Computed values

Ba7SnNb4V4O24 (space group C2, no. 5) by HSE06 hybrid DFT => total magnetic moment per atom 0.00 μB per atom
Ag3Ge5P6 (space group I-43m, no. 217) by r2SCAN+rVV10 => total magnetic moment per atom 0.00 μB per atom
BiGaO4 (space group Cmmm, no. 65), (0 2 1) surface plane by r2SCAN meta-GGA => WF 6.41 eV
InSiS3 (space group P-31m) by r2SCAN+rVV10 => interlayer sliding barrier 1.21 meV/Å^2, sliding barrier ΔE_slide (larger value if there are two inequivalent gaps) 1.21 meV/Å^2
Bi2MgTiO6 (space group R3, no. 146) by HSE06 hybrid DFT => computed direct band gap 4.07 eV
LuBi(BO3)2 (space group R-3, no. 148), (10-14) surface plane by r2SCAN meta-GGA => ionization potential 6.22 eV
Ga4TiO8 (space group C2/m), (010) surface, against: SiC by band alignment (HSE06, as a correction to r2SCAN) => HSE06 conduction band offset relative to cubic SiC 0.63 eV, Ev(cubic SiC) − Ev at the HSE06 level 1.40 eV, HSE06 barrier height min(Φe, Φh) from SiC (cubic) 0.63 eV
Pr2FeRuSi2 (space group P-4m2, no. 115) by r2SCAN meta-GGA => crystal density 6.73 g cm⁻³, E_compound − E_competing phases 66 meV per atom, density of states at the Fermi level 0.47 per eV per atom
RbGe3As3 (space group Pnma) by HSE06 hybrid DFT => computed direct band gap 1.55 eV, computed Eg^SOC 1.48 eV
Sn7SiO16 (space group Immm) by r2SCAN meta-GGA => total magnetic moment per atom 0.00 μB per atom
HfSi2O6 (space group C2/c, no. 15) by HSE06 hybrid DFT => computed band gap 7.43 eV
Ca4GeN4 (space group P2_1/c, no. 14), Zn at an interstitial site by the study of a defect (r2SCAN, against HSE06's band edges) => mid-gap defect formation energy in the most favourable chemical-potential limit 2.08 eV, ΔEf of the interstitial (EF at mid-gap, μ of the pure element) 1.78 eV
Ba2Sc2O5 (space group Ima2) by an optimally tuned hybrid (PBE-based, with a spin-orbit correction) => computed Eg,dir − Eg,fund (OT hybrid functional) 0.00 eV
Tl2PbBi (space group P4mm, no. 99) by r2SCAN meta-GGA => formation energy from the elements -0.01 eV/atom
Cu2SiO3 (space group P2_12_12_1, no. 19) by r2SCAN meta-GGA => total magnetic moment per atom 0.00 μB per atom
Ta2Ni3Ge (space group P63/mmc), (0001) surface by r2SCAN meta-GGA => E_surf 2.37 J/m2